cubic WO₃ by rev-vdW-DF2 → K0 240 GPa [measured: WO3 (P21/c): bulk modulus = 27 GPa]
In2GaSb3S9, sheet by GGA-PBEsol (remark: doubtful) → electron affinity (EA) 4.62 eV
trigonal InGaAlP₃ in P3m1, keeping the InGaAlAs₃ lattice by GGA-PBEsol → average nearest-neighbour interatomic distance 2.471 angstrom, average distance from the P site to its 4 nearest neighbors 2.518 angstrom
Zn3SeTe2 in P3m1 by PET-OMAD-S (machine-learned potential) → Voigt–Reuss–Hill shear modulus 24.75 GPa, E_Hill 64.24 GPa, second-order elastic constant C11 91.84 GPa, second-order elastic constant C12 35.93 GPa, second-order elastic constant C13 30.83 GPa, second-order elastic constant C33 98.15 GPa
SrCaHfRuO6 in F-43m by GGA-PBE → volume 13.0 A^3/atom
tetragonal TeMoO₆ in P4mm by GGA-PBEsol → K0 181 GPa
trigonal CdZn₅Se₆ in P3m1 by GGA-PBEsol → volume 23.3 A^3/atom
Bi2Te3, sheet by r²SCAN+D3(BJ) → hole conductivity effective mass (directional harmonic mean) 0.748 m_0
NbWS4 in Cm by optB88-vdW → volume 18.8 A^3/atom
cubic Co₂₂CdB₆ in Fm3̄m by GGA-PBE → magnetic moment per atom 0.94 μ_B/atom
orthorhombic NaOH in Pbcm by SevenNet-0 (machine-learned potential) → Voigt–Reuss–Hill shear modulus 20.34 GPa, E_Hill 51.94 GPa, energy relative to the P21/m phase 14.40 meV/atom, Poisson's ratio (Voigt–Reuss–Hill average) 0.277, longitudinal wave velocity of the polycrystalline aggregate 5.476 km s⁻¹, transverse wave speed cT in a polycrystalline solid 3.043 km s⁻¹
trigonal InBN₂ in P3m1 by WC → electron effective mass m* 0.18 m_0